DFT results

CsRbNa2Cu2P2 in Pm | WC | effective mass of electrons: 0.24 mₑ
Tl2ZnSnSe4 in I-42m | BEEF-vdW | effective mass of electrons: 0.39 mₑ
CsRb4Br5 in I4/mmm | HSE06 | effective mass of electrons: 0.39 mₑ
MoO2Cl2 in Cc | LDA (remark: doubtful) | effective mass of electrons: 1.36 mₑ
MgPb3S2Se2 in R-3m | AM05 | effective mass of electrons: 0.24 mₑ
MgBeSi2P4 in I-4 | SCAN | effective mass of electrons: 0.37 mₑ
Be3SeS2 in C2/m | rev-vdW-DF2 (remark: doubtful) | effective mass of electrons: 0.53 mₑ
CsLiTlBi in R3m | optB88-vdW | effective mass of electrons: 0.26 mₑ
Bi2Sb4Se3Te6 in Cm | r2SCAN+D3(BJ)-ATM | effective mass of electrons: 0.10 mₑ
LaBi3In4O12 in Pm | GGA-PBEsol | effective mass of electrons: 0.97 mₑ
Ca2Bi2SbPO8 in Cm | optB88-vdW | effective mass of electrons: 0.86 mₑ
Ba4SbBiO in I4mm | r²SCAN | effective mass of electrons: 0.23 mₑ
Al2SeSTe in Cc | mBJ | effective mass of electrons: 0.50 mₑ
CsK2I2Br in Cmmm | MS-PBEl | effective mass of electrons: 0.40 mₑ
Se3S5 in P1 | PBEsol+D3 | effective mass of electrons: 0.26 mₑ
Mg2Pb6Te5SSe2 in P1 | r²SCAN (remark: doubtful) | effective mass of electrons: 0.24 mₑ
ordered SrTe2.5Se0.5 in Cmm2 | mTASK | effective mass of electrons: 0.64 mₑ
In2NbVO8 in I-4 | LDA+U (remark: doubtful) | effective mass of electrons: 1.12 mₑ
ZnP2 in Pna21 | r²SCAN | effective mass of electrons: 0.48 mₑ
Pb4Sn2S2Te3Se in Cm | HSE06 (remark: doubtful) | effective mass of electrons: 0.15 mₑ
BaO3 in Aea2 | LDA | effective mass of electrons: 1.36 mₑ
GaAl3P2Sb2 in Cm | HSE06 (remark: doubtful: two programs disagree under PBEsol) | effective mass of electrons: 0.32 mₑ
Zr3GeO8 in P-43m | r²SCAN | effective mass of electrons: 2.33 mₑ
Li2AgAsSe2S2 in Fmm2 | r²SCAN (remark: doubtful) | effective mass of electrons: 0.56 mₑ